Computed values

Pb2SnSe2Te (space group P-3m1), Cl_Te, on 1 of 4 sublattice sites
functional: r²SCAN
substitutional energy: -0.53 eV

Ta3Al2C (space group P4_132), Si_C, on 1 of 4 sublattice sites
functional: HSE
substitutional energy: 2.68 eV

SrCuO2 (space group Cmcm), In_Sr, on 1 of 8 sublattice sites
functional: MACE-MPA-0 (machine-learned potential)
substitutional energy: 3.70 eV

In4AlAs3Sb2 (space group R3m), Se substituting for Sb (next to 4 In), 1 in 8
functional: r²SCAN
substitutional energy: -0.45 eV

BeZn4S5 (space group I-4m2), In substituting for Zn (site 2 of 2), 1 in 20
functional: r²SCAN
substitutional energy: 2.27 eV

CaIrO3-type magnesium metasilicate, B_Si, on 1 of 12 sublattice sites
functional: BEEF-vdW
remark: doubtful: it includes the strain energy of another functional's geometry
substitutional energy: 4.51 eV

Co8Si (space group I4/mmm), Zn substituting for Co (next to 11 Co and 1 Si), 1 in 24
functional: r2SCAN+rVV10
remark: doubtful: it includes the strain energy of another functional's geometry
substitutional energy: 0.31 eV

Sr6ZnIn (space group C2/m), Hf_Sr (12-fold site), on 1 of 24 sublattice sites
functional: BEEF-vdW
remark: doubtful: it includes the strain energy of another functional's geometry
substitutional energy: 2.89 eV

Nb2AsP (space group Pc), Ta substituting for Nb (next to 1 As and 5 P), 1 in 16
functional: PET-OMat-S (machine-learned potential)
substitutional energy: 0.18 eV

beta-gallium monoselenide (space group P6_3/mmc), Na_Se, on 1 of 16 sublattice sites
functional: DFT-LDA
remark: doubtful: it includes the strain energy of another functional's geometry
substitutional energy: 1.83 eV

Mg3Y3PtSi2 (space group P31m), As substituting for Si, 1 in 12
functional: PET-OMAD-S (machine-learned potential)
substitutional energy: -1.15 eV

Hf2SnGeO8 (space group Cmm2), Pb substituting for Sn, 1 in 4
functional: r²SCAN
substitutional energy: 2.88 eV

Ti6MnP2 (space group P31m), Hf_Ti (12-fold site), on 1 of 18 sublattice sites
functional: GGA-PBEsol
substitutional energy: 0.46 eV

La2AgSi3 (space group Fmmm), Lu_La (next to 4 Ag and 8 Si), on 1 of 8 sublattice sites
functional: BEEF-vdW
remark: doubtful: it includes the strain energy of another functional's geometry
substitutional energy: 0.84 eV

Fe3C-type Pt3Si, Co_Pt (site 2 of 2), on 1 of 24 sublattice sites
functional: r²SCAN
substitutional energy: 0.59 eV

scheelite scandium orthovanadate, As_V, on 1 of 8 sublattice sites
functional: r²SCAN
substitutional energy: 3.85 eV

Ba5Al5Si (space group P-6m2), Sr_Ba (5-fold site), on 1 of 15 sublattice sites
functional: GGA-PBEsol
substitutional energy: -0.05 eV

BaNb4O6 (space group Cmmm), Cl_O (4-fold site), on 1 of 18 sublattice sites
functional: HSE
remark: doubtful: it includes the strain energy of another functional's geometry
substitutional energy: 5.92 eV

ordered AlAs0.6Sb0.4 (space group Cm), Bi_Sb (site 1 of 2), on 1 of 6 sublattice sites
functional: r²SCAN
substitutional energy: 0.61 eV

Ag2CuSnS4 (space group I-4), Al_Sn, on 1 of 4 sublattice sites
functional: PET-MAD-S 1.6 (machine-learned potential)
substitutional energy: -1.30 eV

Hf2Zr3C2N3 (space group R3m), P substituting for C (next to 3 Hf and 3 Zr), 1 in 8
functional: GGA-PBEsol
substitutional energy: 1.03 eV

Cu9Zn2Ge (space group P4/mmm), Al_Zn, on 1 of 8 sublattice sites
functional: GGA-PBEsol
substitutional energy: -0.51 eV

α-diplatinum silicide, Cd_Si, on 1 of 8 sublattice sites
functional: HSE
remark: doubtful: it includes the strain energy of another functional's geometry
substitutional energy: 2.38 eV

Sr2Ag3InBi4 (space group C222), Mg substituting for Ag (4-fold site), 1 in 9
functional: GGA-PBEsol
substitutional energy: -0.32 eV

tetragonal tungstia (space group P4/ncc), Ir_W, on 1 of 8 sublattice sites
functional: r2SCAN+rVV10
remark: doubtful: it includes the strain energy of another functional's geometry
substitutional energy: 7.66 eV

Mg2Pb5S4Se3 (space group Cm), Bi substituting for Se (site 2 of 3), 1 in 9
functional: r²SCAN
substitutional energy: 2.90 eV

chalcopyrite cadmium tin diphosphide (space group I-42d), Ag_Sn, on 1 of 8 sublattice sites
functional: GGA-PBEsol
remark: doubtful
substitutional energy: 2.24 eV

TiCo2Ga (space group Fm-3m), Zr_Ti, on 1 of 8 sublattice sites
functional: MACE-MPA-0 (machine-learned potential)
substitutional energy: 0.51 eV

AgCuZnGeTe4 (space group I-4), Au_Ag, on 1 of 4 sublattice sites
functional: r2SCAN+SOC
remark: doubtful: it includes the strain energy of another functional's geometry
substitutional energy: 0.20 eV

Sc2ZrN3 (space group P-3m1), Mo_Zr, on 1 of 4 sublattice sites
functional: r2SCAN+SOC
substitutional energy: 3.22 eV

high-pressure δ-divanadium pentoxide, Bi_V, on 1 of 8 sublattice sites
functional: GGA-PBEsol
substitutional energy: 5.90 eV

La4PtSeS2 (space group P2/m), N_S (site 1 of 2), on 1 of 8 sublattice sites
functional: r²SCAN
remark: doubtful
substitutional energy: 2.37 eV